Simulation summary

magnesium pyrovanadate (Mg<sub>2</sub>V<sub>2</sub>O<sub>7</sub>) (C2/m, monoclinic) / r2SCAN (remark: without LO-TO splitting) / highest zone-center phonon 932 cm-1
AuNiSrZn (R3m, rhombohedral) / LDA / density of states within about 0.2 eV of the Fermi level 0.452 states/eV per atom / mean Fermi velocity 5.438 10⁵ m/s
anatase titanium dioxide (I4<sub>1</sub>/amd, tetragonal), uniaxially strained by +1.6% along [001], zero transverse strain / r2SCAN / energy relative to the unstrained cell 1.887 meV/atom / uniaxial stress, positive in tension 3.298 GPa
Hf<sub>2</sub>NiRh (P4/mmm, tetragonal) / PBEsol (remark: doubtful) / mean Fermi velocity 4.065 10⁵ m/s
Gd<sub>3</sub>InO (P-4m2, tetragonal) / r2SCAN / magnetic moment 0.00 μB/atom
AuBaInPt (R3m, rhombohedral) / AM05 / volume 26.0 Å³/atom
CaMgS<sub>2</sub> (P4/mmm, tetragonal), +1.2% equibiaxial strain in (001) / LC-ωPBE / calculated band gap 8.09 eV
Mg3BN3 (P63/mmc), +1.5% biaxial strain in the (0001) plane / PET-MAD-S 1.6 (machine-learned potential) / energy relative to the unstrained cell 3.407 meV/atom / mean in-plane stress, positive in tension 2.860 GPa